DFT results

HSE06-D3(BJ)//r²SCAN+rVV10 predicts that 1,3-diisopropylimidazol-2-ylidene adsorbed on methylated amorphous SiO$_2$ with 2.8 Si-CH$_3$/nm² and 1.4 OH/nm² (model of SiOCH) (lateral cell area: 1.45 nm²) (remark: not checked against measurements; one patch of a glass that a learned potential made; the slab may have a lower form) has a molecular adsorption energy (negative if bound) of -1.01 eV. DFT (r2SCAN) predicts that a Ga atom (bonded to 4 O; 3.44 Å from the defect) at interstitial H (charge +1; as a hydroxyl; nearest metals Ga at 2.3 Å, In at 2.5 Å, In at 2.8 Å, In at 3.1 Å and Zn at 3.2 Å) in non-crystalline InGaZnO$_4$ formed by cooling at 3 kelvin per picosecond (remark: such values missed their lab check; a learned potential made the glass; the sign means little, as η is near 1) has a quadrupole coupling C_Q of ⁷¹Ga of -21.9 MHz and a field-gradient asymmetry η of 0.94. DD-RSH-CAM predicts that the point defect Ru$_{Hf}$ in polar orthorhombic HfO$_2$ in Pca2$_1$ has an emission width at 300 K (electron capture at charge 0) of 0.67 eV. transition-state theory on rev-vdW-DF2//r²SCAN+rVV10 predicts that HfCl4 adsorbed on a full inhibitor layer of HCOOH (bound by HCOOH → CHO2* + ½ H2; 7.6 per nm²) on bare Ru(0001) surface (lateral cell area: 1.57 nm²) (remark: not checked against measurements; with estimated vibrations) has a Arrhenius activation energy of molecular desorption (250 °C) of 0.65 eV, a log10 of the rate constant of molecular desorption in s⁻¹ (150 °C) of 9.9, a log10 of the rate constant of molecular desorption in s⁻¹ (250 °C) of 11.4 and a log10 of the rate constant of molecular desorption in s⁻¹ (350 °C) of 12.4.